DFT results

DFT-r2SCAN predicts that CoSbS3 (Pnma) (at 600 K) has a median group velocity v_g of the heat carriers in the most thermally resistive direction of 1.4 km/s and a median phonon lifetime (heat-carrying modes, minimum-κ direction) of 6.3 ps.